DFT results

GeS (Amm2) was studied in r²SCAN+rVV10, where its lattice parameter along the a axis equals 3.580 angstrom, its unit-cell parameter b equals 8.842 angstrom and its c-axis lattice parameter equals 8.095 angstrom. the (001) Mg<sub>2</sub>C<sub>3</sub> surface (Pnnm) (3.7 Å thin film) was studied in DFT (LDA) (remark: doubtful: it includes the strain energy of another functional's geometry), where its surface energy σ equals 1.06 J/m². Al<sub>2</sub>Si<sub>2</sub>O<sub>7</sub> (P2<sub>1</sub>/c) was studied in MS0, where its conduction-band effective mass equals 0.43 m0. Within TM, the (11-20) surface of CdInSbS (R3m) (4.4 Å film) is found to have a VBM depth below vacuum of 5.37 eV. The Te<sub>P</sub> defect (4-fold site) in LaRh<sub>2</sub>P<sub>2</sub> (Fmmm) (1-in-12 replacement) was studied in SOGGA, where its density of electronic states g(E) within roughly 0.4 eV on either side of the Fermi level equals 0.444 states/eV per atom. the (010) SnBiSe<sub>3</sub> surface (P2<sub>1</sub>/m) (8.1 Å thin film) was studied in DFT (r2SCAN), where its electron affinity (EA) equals 4.08 eV. Within N12, the (11-20) ZnAlAsS surface (R3m) (5.9 Å thin film) (remark: doubtful: it includes the strain energy of another functional's geometry) is found to have a surface energy σ of 0.56 J/m². MoRh<sub>5</sub>Ga<sub>4</sub> (P4/mmm) was studied in PET-OMAD-S (machine-learned potential), where its heat of formation equals -0.60 eV per atom. The Si<sub>Mo</sub> defect in Mo<sub>2</sub>Ga<sub>2</sub>C (P6<sub>3</sub>/mmc) (1-in-16 replacement) was studied in DFT (r2SCAN), where its density of electronic states g(E) within roughly 0.4 eV on either side of the Fermi level equals 0.419 states/eV per atom. Within r²SCAN+D3(BJ), Ru<sub>3</sub>PdAl<sub>4</sub> (Pmmm) is found to have a density of electronic states g(E) within roughly 0.4 eV on either side of the Fermi level of 0.459 states/eV per atom. The Re<sub>Si</sub> defect in linzhiite (FeSi<sub>2</sub>) (1-in-16 replacement) was studied in DFT-PBEsol, where its substitutional energy equals 2.11 eV. Within DFT-PBEsol, a (001) film of NiAu (about 14 Å thick, with Cu for the outermost Au) is found to have a density of electronic states g(E) within roughly 0.2 eV on either side of the Fermi level of 0.972 states/eV per atom, a spin polarization around the Fermi energy of -53.25 % and a largest atomic spin magnetic moment of 0.445 μ_B. Within r²SCAN+D4, the (0001) surface of La2O3 (R-3c) (10.3 Å film) is found to have a surface energy σ of 1.17 J/m². Ni<sub>2</sub>V<sub>2</sub>O<sub>7</sub> (C2/c) was studied in HSEsol (remark: not the ground state; doubtful), where its directional harmonic mean hole mass ⟨1/m<sub>h</sub>*⟩⁻¹ equals 2.164 m0. the (010) In<sub>5</sub>AsSb<sub>4</sub> surface (Imm2) (11.4 Å thin film) was studied in hybrid DFT (HSE06), where its calculated VBM–CBM gap equals 1.05 eV. Within r²SCAN+D3(BJ), MgSc<sub>2</sub>Au<sub>2</sub> (P4/mbm) is found to have an average volume per atom of 20.0 Å³ per atom. Within r²SCAN-L, Ti<sub>4</sub>CdCu (Cmmm) is found to have a density of electronic states g(E) within roughly 0.4 eV on either side of the Fermi level of 0.964 states/eV per atom. the (010) Pd<sub>2</sub>NiTe<sub>2</sub> surface (Ibam) (5.6 Å thin film) was studied in DFT (r2SCAN), where its work function Φ equals 4.61 eV. Within DFT (r2SCAN), a neutral Rh vacancy (site 2 of 4) in Rh8Pt3 (C2/m) (33-atom cell) is found to have an average displacement of first-nearest-neighbor atoms away from the defect site of -0.042 angstrom and a largest displacement magnitude among host-lattice atoms of 0.091 angstrom. Within DFT-PBEsol, Ag<sub>2</sub>CdGeS<sub>4</sub> (I-42m) is found to have an average volume per atom of 22.3 Å³ per atom. Within DFT-PBEsol, the (101) Ta<sub>5</sub>Rh<sub>4</sub>Pd surface (P4/mmm) (11.2 Å thin film) is found to have a density of electronic states g(E) within roughly 0.2 eV on either side of the Fermi level of 0.838 states/eV per atom. Within r²SCAN+D3(BJ), Sn<sub>4</sub>S<sub>3</sub>Se<sub>3</sub>Te<sub>2</sub> (Pm) is found to have a lattice parameter along the a axis of 6.611 angstrom, a unit-cell parameter b of 3.824 angstrom and a c-axis lattice parameter of 12.60 angstrom. Within r²SCAN+D3(BJ), a free-standing 2D crystal of In<sub>7</sub>GaSe<sub>8</sub> (R3m) (2 ML) (remark: doubtful) is found to have a VBM depth below vacuum of 5.94 eV. Within DFT-PBEsol, La2Au2Ga (P4/mbm) is found to have an elastic stiffness constant C<sub>33</sub> of 109.1 GPa, an elastic stiffness constant C<sub>44</sub> of 33.11 GPa, a ν<sub>VRH</sub> of 0.363, a polycrystalline longitudinal sound velocity of 3.271 km s⁻¹, an isotropic aggregate V<sub>S</sub> of 1.516 km s⁻¹ and a Debye temperature from elastic constants of 174.4 K.